{"formula": "α-diplatinum silicide", "xc": "DFT-r2SCAN", "magnetic moment [μB per atom]": 0.00}
{"formula": "Nb2 O8 Sr3", "sg": "R-3m", "xc": "DFT-r2SCAN", "magnetic moment [μB per atom]": 0.00}
{"formula": "Bi4 Cs1 Ga1 Ta13", "sg": "Pmmm", "xc": "DFT-r2SCAN", "magnetic moment [μB per atom]": 0.00}
{"formula": "vanadium pentoxide", "sg": "P4", "xc": "DFT-r2SCAN", "magnetic moment [μB per atom]": 0.00}
{"formula": "La6ThTi4TcSb6O36", "sg": "P321", "xc": "DFT-r2SCAN", "remark": "the magnetic order is undecided", "magnetic moment [μB per atom]": 0.06}
{"formula": "Mg2 Ni1 Pt9", "sg": "P4/mmm", "xc": "DFT-r2SCAN", "magnetic moment [μB per atom]": 0.00}
{"formula": "(CO2)(TeF6)", "sg": "R-3", "xc": "r2SCAN+rVV10", "magnetic moment [μB per atom]": 0.00}
{"formula": "La4Ni3Ir", "sg": "Imm2", "xc": "DFT-r2SCAN", "magnetic moment [μB per atom]": 0.00}
{"formula": "Dy1 K2 O6 Re1", "sg": "Fm-3m", "xc": "PBE0", "remark": "4f moments left out", "magnetic moment [μB per atom]": 0.00}
{"formula": "Cs2CuBi", "sg": "Cmcm", "xc": "DFT-PBEsol", "magnetic moment [μB per atom]": 0.00}
{"formula": "Ho2 I9 Rb3", "sg": "P6_3/m", "xc": "r2SCAN+rVV10", "remark": "4f moments left out", "magnetic moment [μB per atom]": 0.00}
{"formula": "lead dioxide", "sg": "P2/m", "xc": "DFT-r2SCAN", "magnetic moment [μB per atom]": 0.00}
{"formula": "Al4 Cu3 Ni1", "sg": "Im-3m", "xc": "DFT-r2SCAN", "magnetic moment [μB per atom]": 0.00}
{"formula": "F3 In1 Zn1", "sg": "Pm-3m", "xc": "r2SCAN+rVV10", "magnetic moment [μB per atom]": 0.00}
{"formula": "CsY3Te4", "sg": "R3m", "xc": "r2SCAN+rVV10", "magnetic moment [μB per atom]": 0.00}
{"formula": "Bi30 Ge1 In32 Te1", "sg": "Cm", "xc": "r2SCAN+rVV10", "magnetic moment [μB per atom]": 0.00}
{"formula": "Al3 B1 Ca1 O7", "sg": "P-1", "xc": "DFT-HSE06", "magnetic moment [μB per atom]": 0.00}
{"formula": "Bi12Hf9Te16", "sg": "P-3", "xc": "r2SCAN+rVV10", "magnetic moment [μB per atom]": 0.00}
{"formula": "Ca24 Mg7 O32 Pd1", "sg": "C2/m", "xc": "PBE0", "magnetic moment [μB per atom]": 0.00}
{"formula": "Bi23 Mo1 S6 Se30", "sg": "Cm", "xc": "r2SCAN+rVV10", "remark": "the magnetic order is undecided", "magnetic moment [μB per atom]": 0.05}
{"formula": "Y3NiPd", "sg": "R3", "xc": "DFT-r2SCAN", "magnetic moment [μB per atom]": 0.00}
{"formula": "Al2 As3 Be1 Cu1 Ge1 S2", "sg": "C222", "xc": "DFT-r2SCAN", "magnetic moment [μB per atom]": 0.00}
{"formula": "MnAsO4", "sg": "P21/c", "xc": "DFT-r2SCAN", "magnetic moment [μB per atom]": 0.00}
{"formula": "Mg35Se", "sg": "P-6m2", "xc": "DFT-r2SCAN", "magnetic moment [μB per atom]": 0.00}
{"formula": "O7 Ru2 Sr2", "sg": "Cmc2_1", "xc": "DFT-r2SCAN", "magnetic moment [μB per atom]": 0.00}
{"formula": "Al1 Na1 Ni2 O6", "sg": "Cmcm", "xc": "r2SCAN+U+rVV10", "magnetic moment [μB per atom]": 0.00}
{"formula": "I1 Mo1 Nb1 Te3", "sg": "Pmmn", "xc": "r2SCAN+rVV10", "magnetic moment [μB per atom]": 0.00}
{"formula": "Au1 C2 Ta3", "sg": "P-3m1", "xc": "DFT-r2SCAN", "magnetic moment [μB per atom]": 0.00}
{"formula": "KCa4Co8GaGe7", "sg": "I4mm", "xc": "r2SCAN+rVV10", "remark": "the magnetic order is undecided", "magnetic moment [μB per atom]": 0.00}
{"formula": "Mg3CdO4", "sg": "Pm-3m", "xc": "DFT-r2SCAN", "magnetic moment [μB per atom]": 0.00}
{"formula": "Cd2 O4 Pd1", "sg": "P4_122", "xc": "DFT-r2SCAN", "magnetic moment [μB per atom]": 0.00}
{"formula": "LiInTe2", "sg": "I-42d", "xc": "HSE06+D3", "magnetic moment [μB per atom]": 0.00}